First-principles data

BiBO₃ [P2₁/c]
functional: r2SCAN meta-GGA
maximum polar-mode LO frequency ωLO: 1355 1/cm

W2C [P-31m], at 600 K
functional: r2SCAN meta-GGA
median MFP of heat-carrying phonons: 18 nm
median group velocity vg of the heat carriers: 1.9 km/s
median τ of heat-carrying phonons: 12 ps

SrCrVO₅ [C2/c], at 600 K
functional: r2SCAN+U
phonon frequency at which cumulative κ_lat reaches 50% of the total: 73 1/cm
phonon frequency at which cumulative κ_lat reaches 90% of the total: 348 1/cm

LiNO₃ [R-3c]
functional: r2SCAN meta-GGA
shortest N–O bond length: 1.25 Å
shortest Li–O bond length: 2.14 Å

Ca₄SbAsO [I4mm]
functional: r2SCAN meta-GGA
averaged LO-phonon energy ELO: 32 meV

Cu₃VTe₃S [R3m]
functional: r2SCAN meta-GGA
298 K rms displacement ⟨u_c²⟩^(1/2) of sulfur atoms: 0.098 Å
r.m.s. amplitude of thermal vibration of S transverse to the c-axis at T = 298 K: 0.103 Å

Ba₃Sb₂O [Pbam]
functional: r2SCAN + spin-orbit coupling
remark: The undoped crystal's own electrons and holes change the coefficient by 10 μV/K or more up to 10¹⁸ per cm³ at 600 K and up to 10¹⁹ at 900 K, and the second set's often at heavier doping and lower temperature too. Those values, of which some even have their sign reversed, hang on the gap, and on giving electrons and holes the same relaxation time. r2SCAN usually makes a gap too narrow. HSE06 gives these bands a gap of 0.90 eV
intrinsic σ/τ along c at 300 K: 1.4e-05 ×10¹⁸ per Ω m s
intrinsic σ/τ along c at 600 K: 0.021 ×10¹⁸ per Ω m s
intrinsic σ/τ along c at 900 K: 0.28 ×10¹⁸ per Ω m s

LaNi2In [Pmma]
functional: r2SCAN meta-GGA
vF,rms: 0.44 ×10⁶ m/s
Allen–Dynes logarithmically averaged phonon energy: 10 meV
coupling-weighted RMS phonon energy: 13 meV
λ⟨(ħω)²⟩: 63 meV²
phonon energy ħω where cumulative λ(ω) reaches λ/2: 11 meV
high-energy cut-off of the phonon spectrum: 29 meV

CaAl₂Ge₂ [P-3m1]
functional: r2SCAN + spin-orbit coupling
remark: The undoped crystal's own electrons and holes change the coefficient by 10 μV/K or more up to 10²⁰ per cm³ at 300 K, up to 10²⁰ at 600 K and up to 10²⁰ at 900 K, and the second set's often at heavier doping and lower temperature too. Those values, of which some even have their sign reversed, hang on the overlap, and on giving electrons and holes the same relaxation time. r2SCAN can close a real gap. HSE06 gives these bands no gap
intrinsic a-axis thermopower at 300 K: -65 μV/K
intrinsic a-axis thermopower at 600 K: -89 μV/K
intrinsic a-axis thermopower at 900 K: -98 μV/K
Sc (undoped, 300 K): 33 μV/K
Sc (undoped, 600 K): 63 μV/K
Sc (undoped, 900 K): 75 μV/K

BaSr2SnO5 [Immm]
functional: r2SCAN meta-GGA
enthalpy of formation: -2.69 eV atom⁻¹

Cs2PtF6 [P-3m1]
functional: r2SCAN meta-GGA
frequency ω of the strongest infrared-active mode: 553 1/cm
maximum IR mode intensity: 734 km/mol
total integrated IR intensity: 1290 km/mol
maximum polar-mode LO frequency ωLO: 593 1/cm

Cs2UBr6 [Fm-3m]
functional: r2SCAN+U
specific heat cv at 298 K: 0.224 J/(g K)